Simulation summary

[r²SCAN+rVV10] RbNdSe2(0001) on top of Cs2ZrCl6(111): work of separation W_sep = 0.39 J/m^2, shortest interatomic distance across the interface = 3.28 Å, interfacial dipole = -1.66 eV
[r²SCAN+rVV10] Ni(001)/Ti2N(110) (anti-rutile structure) interface (remark: this method failed its lab check): work of separation W_sep = 4.21 J/m^2, adhesion work (no more than twice the surface energy of the metal) = 4.21 J/m^2, Young's contact angle = 64 °
[r²SCAN with HSE06 band edges] film of crystalline PdTi on Al2O3, interfacial oxygen 2 nm⁻² (remark: a learned potential made the glass; doubtful): p-type Schottky barrier height = 4.33 eV
[r²SCAN with HSE06 band edges] Ti/In2AsP(110) interface (remark: this method failed a lab check: a barrier's change between two contacts on one III–V crystal; this method failed a lab check: a barrier's change between two nitrides or other such compounds on Si or Ge): n-type Schottky barrier height = -0.01 eV, p-type Schottky barrier height = 0.76 eV
[r²SCAN with HSE06 band edges] ScAs on H-terminated diamond(110) (remark: this method failed its lab check): n-type Schottky barrier height = 4.49 eV, p-type Schottky barrier height = 0.81 eV
[r²SCAN+rVV10 with HSE06 band edges] PtSTe on HfSSe (remark: this method failed a lab check: barrier for holes): valence band lineup (HfSSe measured from PtSTe) = -1.090 eV
[r²SCAN] TiGa3/β-Ga2O3(-201) interface: areal energy density of the interface = 0.59 J/m^2
[dielectric-dependent PBE0] ScN0.27O1.09/SiGe interface (remark: a learned potential made the glass; this method failed its lab check): computed E_g,ins = 4.259 eV